Sn₄Zn₃CuSr₂ (P4̄m2, no. 115) / DFT (r2SCAN) / ωp: 4.27 eV / root-mean-square Fermi velocity: 7.53 ×10⁵ m/s / figure of merit ρ0λ: 22.2 ×10⁻¹⁶ Ω m² / minimum plasma frequency: 2.91 eV / maximum plasma energy ħω_p: 4.81 eV / resistivity–mean free path product along the best axis: 18.5 ×10⁻¹⁶ Ω m²
MnBr₂Cl (Pnna, no. 52) / r2SCAN+U+rVV10 / ωp: 0.85 eV / root-mean-square Fermi velocity: 1.39 ×10⁵ m/s / figure of merit ρ0λ: 104 ×10⁻¹⁶ Ω m² / minimum plasma frequency: 0.59 eV / maximum plasma energy ħω_p: 1.12 eV / resistivity–mean free path product along the best axis: 69.9 ×10⁻¹⁶ Ω m²
Ba4RhSe (C2/m) / r2SCAN+rVV10 / ωp: 1.56 eV / root-mean-square Fermi velocity: 2.82 ×10⁵ m/s / figure of merit ρ0λ: 60.8 ×10⁻¹⁶ Ω m² / minimum plasma frequency: 1.51 eV / maximum plasma energy ħω_p: 1.61 eV / resistivity–mean free path product along the best axis: 57.7 ×10⁻¹⁶ Ω m²
Zn₂TiSc (P4/mmm, no. 123) / DFT (r2SCAN) / ωp: 3.17 eV / root-mean-square Fermi velocity: 3.75 ×10⁵ m/s / figure of merit ρ0λ: 19.6 ×10⁻¹⁶ Ω m² / minimum plasma frequency: 2.71 eV / maximum plasma energy ħω_p: 3.37 eV / resistivity–mean free path product along the best axis: 17.9 ×10⁻¹⁶ Ω m²
Al₂ZnRh₄Ni (P4/mmm, no. 123) / DFT (r2SCAN) / ωp: 4.43 eV / root-mean-square Fermi velocity: 5.31 ×10⁵ m/s / figure of merit ρ0λ: 17.7 ×10⁻¹⁶ Ω m² / minimum plasma frequency: 4.36 eV / maximum plasma energy ħω_p: 4.47 eV / resistivity–mean free path product along the best axis: 17.2 ×10⁻¹⁶ Ω m²
Ga₄AgMg (P2/m, no. 10) / DFT (r2SCAN) / ωp: 8.61 eV / root-mean-square Fermi velocity: 12.4 ×10⁵ m/s / figure of merit ρ0λ: 8.59 ×10⁻¹⁶ Ω m² / minimum plasma frequency: 7.84 eV / maximum plasma energy ħω_p: 9.20 eV / resistivity–mean free path product along the best axis: 7.80 ×10⁻¹⁶ Ω m²
IrY₂ (Pnma, no. 62) / DFT (r2SCAN) / ωp: 2.67 eV / root-mean-square Fermi velocity: 2.58 ×10⁵ m/s / figure of merit ρ0λ: 19.0 ×10⁻¹⁶ Ω m² / minimum plasma frequency: 1.93 eV / maximum plasma energy ħω_p: 3.51 eV / resistivity–mean free path product along the best axis: 11.5 ×10⁻¹⁶ Ω m²
MgPtCuIn (F-43m) / DFT (r2SCAN) / ωp: 7.99 eV / root-mean-square Fermi velocity: 11.9 ×10⁵ m/s / figure of merit ρ0λ: 9.20 ×10⁻¹⁶ Ω m²
Ni₉V₂Sb (P4/mmm, no. 123) / DFT (r2SCAN) / ωp: 2.05 eV / root-mean-square Fermi velocity: 1.54 ×10⁵ m/s / figure of merit ρ0λ: 19.9 ×10⁻¹⁶ Ω m² / minimum plasma frequency: 1.42 eV / maximum plasma energy ħω_p: 2.30 eV / resistivity–mean free path product along the best axis: 15.8 ×10⁻¹⁶ Ω m²
CuPd₂Zr (Pmmn, no. 59) / DFT (r2SCAN) / ωp: 4.80 eV / root-mean-square Fermi velocity: 6.09 ×10⁵ m/s / figure of merit ρ0λ: 13.5 ×10⁻¹⁶ Ω m² / minimum plasma frequency: 3.63 eV / maximum plasma energy ħω_p: 5.32 eV / resistivity–mean free path product along the best axis: 11.1 ×10⁻¹⁶ Ω m²
RuNi₂MgC (P4/mmm, no. 123) / DFT (r2SCAN) / ωp: 1.47 eV / root-mean-square Fermi velocity: 3.11 ×10⁵ m/s / figure of merit ρ0λ: 81.1 ×10⁻¹⁶ Ω m² / minimum plasma frequency: 1.31 eV / maximum plasma energy ħω_p: 1.73 eV / resistivity–mean free path product along the best axis: 60.1 ×10⁻¹⁶ Ω m²
CrNb2Se4 (C2/m) / DFT (r2SCAN) / ωp: 1.23 eV / root-mean-square Fermi velocity: 1.97 ×10⁵ m/s / figure of merit ρ0λ: 71.2 ×10⁻¹⁶ Ω m² / minimum plasma frequency: 0.86 eV / maximum plasma energy ħω_p: 1.39 eV / resistivity–mean free path product along the best axis: 57.3 ×10⁻¹⁶ Ω m²
Ru₄NiV₃ (I4/mmm, no. 139) / DFT (r2SCAN) / ωp: 3.80 eV / root-mean-square Fermi velocity: 3.15 ×10⁵ m/s / figure of merit ρ0λ: 13.2 ×10⁻¹⁶ Ω m² / minimum plasma frequency: 3.67 eV / maximum plasma energy ħω_p: 3.86 eV / resistivity–mean free path product along the best axis: 12.6 ×10⁻¹⁶ Ω m²
Sc₆CN₂S₃ (C2/m, no. 12) / DFT (r2SCAN) / ωp: 4.00 eV / root-mean-square Fermi velocity: 5.53 ×10⁵ m/s / figure of merit ρ0λ: 17.7 ×10⁻¹⁶ Ω m² / minimum plasma frequency: 3.15 eV / maximum plasma energy ħω_p: 4.43 eV / resistivity–mean free path product along the best axis: 14.9 ×10⁻¹⁶ Ω m²
CaIn2Sn2 (Cmcm) / DFT (r2SCAN) / ωp: 5.60 eV / root-mean-square Fermi velocity: 7.75 ×10⁵ m/s / figure of merit ρ0λ: 13.5 ×10⁻¹⁶ Ω m² / minimum plasma frequency: 5.30 eV / maximum plasma energy ħω_p: 5.81 eV / resistivity–mean free path product along the best axis: 13.1 ×10⁻¹⁶ Ω m²
Sc6Cu2Ag (Immm) / DFT (r2SCAN) / ωp: 1.69 eV / root-mean-square Fermi velocity: 1.48 ×10⁵ m/s / figure of merit ρ0λ: 27.8 ×10⁻¹⁶ Ω m² / minimum plasma frequency: 1.49 eV / maximum plasma energy ħω_p: 1.92 eV / resistivity–mean free path product along the best axis: 22.1 ×10⁻¹⁶ Ω m²